Calculated properties

crystal, symmetry, case, functional, remark, result
gaseous Te(SiMe3)F, -, name: fluoro(trimethylsilyl)tellurium, G0W0@ωB97X-D3(BJ)//ωB97X-D3(BJ), not checked against measurements, "BE of occupied level 8 (levels counted from the highest, degeneracies grouped) 14.4 eV; BE of occupied level 9 (levels counted from the highest, degeneracies grouped) 14.7 eV; BE of occupied level 10 (levels counted from the highest, degeneracies grouped) 14.8 eV; BE of occupied level 11 (levels counted from the highest, degeneracies grouped) 15.0 eV; BE of occupied level 12 (levels counted from the highest, degeneracies grouped) 16.0 eV; BE of occupied level 13 (levels counted from the highest, degeneracies grouped) 19.6 eV"
m-HfO2, -, "fluorine–zirconium complex (F_O–Zr_Hf), charge 0, spin 1/2, on the O site with 3 Hf at a mean 2.08 Å, about C1 symmetry, nucleus: Zr with 6 O at 2.13 to 2.27 Å and 1 F at 2.22 Å, part of the defect and with the most spin", r2SCAN on HSE06 geometries, -, net unpaired spin inside the atomic Voronoi polyhedron 0.474 electrons
non-crystalline In-Zn oxide of metal composition In:Zn = 1:5, -, "O atom (bonded to 4 Zn; 3.02 Å from the defect) at interstitial H (charge +1; as a hydroxyl; nearest metals Zn at 2.3 Å, Zn at 2.4 Å, Zn at 2.6 Å, Zn at 2.7 Å and Zn at 2.8 Å)", LAK on r2SCAN geometries, "such values missed their lab check; a learned potential made the glass; includes a lasting rearrangement of the glass; the sign means little, as η is near 1", ¹⁷O NMR quadrupolar coupling parameter C_Q -3.14 MHz
monoclinic ZrO2, P21/c, "C on O's site next to F on O's site, charge 0, spin 1/2, on the O site with 4 Zr at a mean 2.21 Å and the O site with 3 Zr at a mean 2.09 Å, about C1 symmetry, nucleus: Zr with 5 O at 2.09 to 2.17 Å, 1 F at 2.22 Å and 1 C at 2.24 Å, 2.24 Å from the atom with the most spin", HSE, this charge is never the stable one; the isotropic part lacks core polarization, ⁹¹Zr anisotropic hyperfine coupling constant b (A∥ = a + 2b) -12.7 MHz